Computed values

PbMg2IBr5 [Pm, No. 6]; PET-OMat-S+D3(BJ) (machine-learned potential); volume: 30.3 Å³ per atom
naumannite (silver selenide), P substitutional on Se, 1 out of 8; SevenNet-l3i5 (machine-learned potential) (remark: doubtful: it relaxed to a cell whose proportions differ from the given one's by over 8%); substitution energy: 0.72 eV
YScN2 [P4/mmm, No. 123], (110)-oriented surface, slab thickness = 11.7 Å; PW91; ionization energy: 3.21 eV
HfZr3Si4S4 [I4mm]; DFT-PBEsol; formation energy: -1.31 eV per atom
Ni3Au2Ag3Sn4 [P2/m, No. 10]; MACE-MPA-0 (machine-learned potential) (remark: doubtful: it relaxed to a cell whose proportions differ from the given one's by over 8%); formation energy: -0.03 eV per atom
InScO3 [R32, No. 155], neutral vacant Sc site, pure-element reservoirs, 40-atom supercell; DFT-PBE; formation energy: 13.14 eV
SnTeSe, 2D sheet; DFT (r2SCAN) (remark: doubtful); electron affinity: 5.42 eV
ordered In0.5Al1.5O3 [R3, No. 146], Ge substitutional on Al (site 1 of 3), 1 out of 12; r²SCAN+rVV10+SOC (remark: doubtful: it includes the strain energy of another functional's geometry); substitution energy: 6.61 eV
cotunnite-type barium hydride, Sr substitutional on Ba, 1 out of 8; DFT (LDA); substitution energy: -0.06 eV
MgCuAl2 [Cmcm], neutral Mg vacancy, 32-atom cell, from the pure elements; DFT (r2SCAN); formation energy: 1.42 eV
Sn5Si9 [Cm, No. 8]; DFT-PBE; density of states within about 0.4 eV of the Fermi level: 0.070 states/eV per atom
PdIr [R-3m]; PET-MAD-S 1.6 (machine-learned potential); formation energy: 0.03 eV per atom
NiRu2Al3 [P-3m1, No. 164]; PW91 (remark: doubtful: it includes the strain energy of another functional's geometry); energy of mixing from RuAl and NiAl in the Pm-3m structure: -57.78 meV/atom
ferrous chloride [P42/mnm, No. 136], (100)-oriented surface, slab thickness = 5.9 Å; MACE-MPA-0 (machine-learned potential) (remark: not the ground state); surface energy: -0.01 J/m²
ordered Zr0.5Ti0.5O2 [C2/m, No. 12], (100)-oriented surface, slab thickness = 5.2 Å; rigid-ion Morse (force field) (remark: doubtful); surface energy: 1.30 J/m²
NbV3O8 [Cmmm, No. 65], neutral O self-interstitial, calculated in a cell of 24 atoms; HSEsol; net spin moment of the cell: 6 μB; largest spin moment on one atom: 1.371 μB